First-principles data

Calculations on the reaction Mo(PhEt)2 → C16H19Mo* + H* (by C-H scission; Mo(PhEt)2 = bis(ethylbenzene)molybdenum) at a full inhibitor layer of 3-hexyne (bound by hexyne → C6H9* + ½ H2; 3.3 per nm²), less one molecule per cell, on bare (110) face of molybdenum (10 Pa gas pressure, 1.54 nm² cell) with transition-state theory on rev-vdW-DF2//r2SCAN+rVV10 (remark: not checked against measurements; with estimated vibrations) yield a Arrhenius activation energy of the reaction from the adsorbed state (250 °C) of 0.51 eV, a log10 of the rate constant of the reaction from the adsorbed state in s⁻¹ (250 °C) of 7.6 and a log10 of the reverse rate constant in s⁻¹ (250 °C) of 2.8.
Calculations on the reaction O-H* + MoO2Br2 → O-MoO2Br* + HBr at a full inhibitor layer of acetylacetone (enol) (bound by Hacac + OH* → C5H7O2* + H2O; 3.6 per nm²), less one molecule per cell, on amorphous Al2O3 with 7.2 OH per nm² (1.11 nm² cell, gas at 10 Pa) with transition-state theory on r2SCAN+rVV10 (remark: not checked against measurements; an unconfirmed saddle; one patch of a glass that a learned potential made; the slab has a lower form; with estimated vibrations) yield a Arrhenius activation energy of the reaction from the adsorbed state (400 °C) of 0.45 eV, a log10 of the prefactor of the reaction from the adsorbed state in s⁻¹ (400 °C) of 13.2, a log10 of the rate constant of the reaction from the adsorbed state in s⁻¹ (400 °C) of 9.9, a log10 of the reverse rate constant in s⁻¹ (400 °C) of 11.8 and a log10 of the reaction probability per collision (400 °C) of -0.3.
With transition-state theory on HSE06-D3(BJ)//r2SCAN+rVV10, we obtain for the reaction Ru(dmpd)* + H2 → RuH* + Hdmpd on amorphous SiO2 with 4.1 OH per nm², carrying the product of O-H* + Ru(dmpd)2 → O-Ru(dmpd)* + Hdmpd (10 Pa gas pressure, 1.45 nm² cell) (remark: not checked against measurements; a spin crossing wasn't calculated; one patch of a glass that a learned potential made; the precursor's own reaction is doubtful; the slab has a lower form) a Arrhenius activation energy of the reaction from the adsorbed state (250 °C) of 0.37 eV, a log10 of the rate constant of the reaction from the adsorbed state in s⁻¹ (250 °C) of 9.6, a log10 of the reverse rate constant in s⁻¹ (250 °C) of 11.9 and a log10 of the forward rate per site in s⁻¹, ignoring the reverse reaction (250 °C) of 3.9.
Calculations on the reaction Hf(OtBu)4 → C16H35HfO4* + H* (by C-H scission; Hf(OtBu)4 = tetrakis(tert-butoxo)hafnium) at a full inhibitor layer of trimethoxy(propyl)silane (bound by Si(nPr)(OMe)3 → SiC5H13O2* + CH2O* + ½ H2; 2.0 per nm²), less one molecule per cell, on bare (110) face of tungsten (10 Pa gas pressure, 1.48 nm² cell) with transition-state theory on optB88-vdW//r2SCAN+rVV10 (remark: not checked against measurements; the reference layer relaxed to a lower form; with estimated vibrations) yield a Arrhenius activation energy of the reaction from the adsorbed state (250 °C) of 0.53 eV, a log10 of the rate constant of the reaction from the adsorbed state in s⁻¹ (250 °C) of 4.6, a log10 of the reverse rate constant in s⁻¹ (250 °C) of 2.6 and a log10 of the reaction probability per collision (250 °C) of -1.8.
With transition-state theory on optB88-vdW//r2SCAN+rVV10, we obtain for the reaction Ru(tmm)(CO)3 → Ru(tmm)(CO)2* + CO* (Ru(tmm)(CO)3 = tricarbonyl(trimethylenemethane)ruthenium) at a full inhibitor layer of 1-octanethiol (bound by OctSH → C8H17S* + ½ H2; 6.1 per nm²) on bare Cu(111) (1.48 nm² cell, gas at 10 Pa) (remark: not checked against measurements; a surface atom is drawn up, over an unknown barrier; an inhibitor lifts off the surface, over an unknown barrier; from a constrained structure, not a true saddle; includes a rearrangement of the surface; the inhibitors move aside, over an unknown barrier; with estimated vibrations) a Arrhenius activation energy of the reaction from the adsorbed state (250 °C) of 4.85 eV, a log10 of the rate constant of the reaction from the adsorbed state in s⁻¹ (250 °C) of -33.7 and a log10 of the reaction probability per collision (250 °C) of -48.0.
With transition-state theory on r2SCAN+rVV10, we obtain for the reaction [CH3O]* + Mo(NtBu)2(NMe2)2 → NMe2* + [CH3O]Mo(NtBu)2(NMe2) (Mo(NtBu)2(NMe2)2 = bis(tert-butylimido)bis(dimethylamido)molybdenum) at a full inhibitor layer of trimethoxy(propyl)silane (bound by Si(nPr)(OMe)3 → SiC5H13O2* + CH3O*; 1.7 per nm²) on clean (100)-oriented TiN surface (10 Pa gas pressure, 1.78 nm² cell) (remark: not checked against measurements; a higher saddle may lie on the way; an unconfirmed saddle; its electronic state is in doubt; with estimated vibrations) a Arrhenius activation energy of the reaction from the adsorbed state (250 °C) of 1.74 eV, a log10 of the prefactor of the reaction from the adsorbed state in s⁻¹ (250 °C) of 8.6 and a log10 of the rate constant of the reaction from the adsorbed state in s⁻¹ (250 °C) of -8.2.
With transition-state theory on ωB97M-V//r2SCAN+rVV10, we obtain for the reaction Ru(tmm)(CO)3 → Ru(tmm)(CO)2* + CO (Ru(tmm)(CO)3 = tricarbonyl(trimethylenemethane)ruthenium) at a full inhibitor layer of butanal (bound by butanal → C4H8O*; 0.9 per nm²) on amorphous Si₃N₄ with 4.3 NH₂ and 4.3 NH per 100 Å² of surface (10 Pa gas pressure, 1.16 nm² cell) (remark: not checked against measurements; an unconfirmed saddle; its edge-sharing tetrahedra may be unusually reactive; one patch of a glass that a learned potential made; the slab has a lower form; with estimated vibrations) a Arrhenius activation energy of the reaction from the adsorbed state (250 °C) of 1.66 eV, a log10 of the rate constant of the reaction from the adsorbed state in s⁻¹ (250 °C) of -2.5, a log10 of the reverse rate constant in s⁻¹ (250 °C) of 1.4 and a log10 of the reaction probability per collision (250 °C) of -13.1.
Calculations on the reaction Si-H* + SnCl4 → Si-Cl* + SnHCl3 on H-terminated Si(100)-(2×1), one H per surface dimer atom (10 Pa gas pressure, 1.18 nm² cell) with transition-state theory on r2SCAN+rVV10 (remark: this method missed its lab check on sticking probabilities) yield a Arrhenius activation energy of the reaction from the adsorbed state (250 °C) of 0.98 eV, a log10 of the prefactor of the reaction from the adsorbed state in s⁻¹ (250 °C) of 12.3, a log10 of the rate constant of the reaction from the adsorbed state in s⁻¹ (250 °C) of 2.9, a log10 of the reverse rate constant in s⁻¹ (250 °C) of 1.6 and a log10 of the reaction probability per collision (250 °C) of -10.5.
Calculations on the reaction O-H* + SiMe2(NMe2)2 → O-SiMe2(NMe2)* + HNMe2 (SiMe2(NMe2)2 = bis(dimethylamino)dimethylsilane) on amorphous Ta₂O₅ surface with an OH density of 4.7 nm⁻² (10 Pa gas pressure, 1.27 nm² cell) with transition-state theory on r2SCAN+rVV10 (remark: this method missed its lab check on sticking probabilities; a lower path may exist; one patch of a glass that a learned potential made; the saddle may be that of another motion; the slab has a lower form; with estimated vibrations) yield a Arrhenius activation energy of the reaction from the adsorbed state (250 °C) of 0.49 eV, a log10 of the prefactor of the reaction from the adsorbed state in s⁻¹ (250 °C) of 14.5, a log10 of the rate constant of the reaction from the adsorbed state in s⁻¹ (250 °C) of 9.8, a log10 of the reverse rate constant in s⁻¹ (250 °C) of 3.7 and a log10 of the reaction probability per collision (250 °C) of 0.0.
Calculations on the reaction O-[C4H12NSi]* + Zr(NMe2)4 → O-Zr(NMe2)3* + [C4H12NSi]NMe2* (Zr(NMe2)4 = tetrakis(dimethylamido)zirconium) at a full inhibitor layer of bis(dimethylamino)dimethylsilane (bound by SiMe2(NMe2)2 + H* → SiC4H12N* + C2H7N; 2.3 per nm²) on hydroxylated monoclinic ZrO2(-111), with 4.5 bridging OH per nm² (1.33 nm² cell, gas at 10 Pa) with transition-state theory on r2SCAN+rVV10 (remark: not checked against measurements; from a constrained structure, not a true saddle; the reference layer relaxed to a lower form; with estimated vibrations) yield a Arrhenius activation energy of the reaction from the adsorbed state (250 °C) of 3.84 eV, a log10 of the prefactor of the reaction from the adsorbed state in s⁻¹ (250 °C) of 6.8, a log10 of the rate constant of the reaction from the adsorbed state in s⁻¹ (250 °C) of -30.2 and a log10 of the reaction probability per collision (250 °C) of -44.3.
Calculations on the reaction NH2* + EtOH → OEt* + NH3 (EtOH = ethanol) on (3 NH₂ + 1 NH₃) per 4 top Al atoms on AlN(0001) (10 Pa gas pressure, 1.00 nm² cell) with transition-state theory on ωB97M-V//r2SCAN+rVV10 (remark: r2SCAN+rVV10 missed its lab check on sticking probabilities; an unconfirmed saddle; the polar slab has an unscreened field; with estimated vibrations) yield a Arrhenius activation energy of the reaction from the adsorbed state (250 °C) of 2.87 eV, a log10 of the rate constant of the reaction from the adsorbed state in s⁻¹ (250 °C) of -14.8 and a log10 of the reaction probability per collision (250 °C) of -30.1.
With transition-state theory on rev-vdW-DF2//r2SCAN+rVV10, we obtain for the reaction O-H* + hexyne → O-(hexyne·H)* (hexyne = 3-hexyne) on amorphous HfO₂ surface with an OH density of 6.7 nm⁻² (10 Pa gas pressure, 1.19 nm² cell) (remark: this method missed its lab check on sticking probabilities; a lower path may exist; one patch of a glass that a learned potential made) a Arrhenius activation energy of the reaction from the adsorbed state (250 °C) of 1.62 eV, a log10 of the rate constant of the reaction from the adsorbed state in s⁻¹ (250 °C) of -4.8, a log10 of the reverse rate constant in s⁻¹ (250 °C) of -12.4 and a log10 of the reaction probability per collision (250 °C) of -15.3.
With transition-state theory on r2SCAN+rVV10, we obtain for the reaction Ru(EtCp)(NC4H4) → C11H12NRu* + H* (by C-H scission; Ru(EtCp)(NC4H4) = (ethylcyclopentadienyl)(pyrrolyl)ruthenium) at a full inhibitor layer of (dimethylamino)trimethylsilane (bound by SiMe3(NMe2) → SiC5H14N* + ½ H2; 1.9 per nm²) on bare (0001) face of ruthenium (10 Pa gas pressure, 1.57 nm² cell) (remark: not checked against measurements; from a constrained structure, not a true saddle; the inhibitors move aside, over an unknown barrier; the top may be a constrained point on the way into the layer; with estimated vibrations) a Arrhenius activation energy of the reaction from the adsorbed state (250 °C) of 0.79 eV, a log10 of the prefactor of the reaction from the adsorbed state in s⁻¹ (250 °C) of 12.1, a log10 of the rate constant of the reaction from the adsorbed state in s⁻¹ (250 °C) of 4.4, a log10 of the reverse rate constant in s⁻¹ (250 °C) of 1.4 and a log10 of the reaction probability per collision (250 °C) of -7.7.
Calculations on the reaction [C4H9O3P]H* + MoO2Cl2 → [C4H9O3P]MoO2Cl* + HCl at a full inhibitor layer of butylphosphonic acid (bound by BuPO3H2 + OH* → PC4H10O3* + H2O; 3.4 per nm²) on amorphous TiO₂ surface with an OH density of 4.1 nm⁻² (10 Pa gas pressure, 1.46 nm² cell) with transition-state theory on r2SCAN+rVV10 (remark: not checked against measurements; from a constrained structure, not a true saddle; one patch of a glass that a learned potential made; the products lie above the transition state; with estimated vibrations) yield a Arrhenius activation energy of the reaction from the adsorbed state (400 °C) of 0.43 eV, a log10 of the prefactor of the reaction from the adsorbed state in s⁻¹ (400 °C) of 13.2, a log10 of the rate constant of the reaction from the adsorbed state in s⁻¹ (400 °C) of 10.0 and a log10 of the reaction probability per collision (400 °C) of -5.4.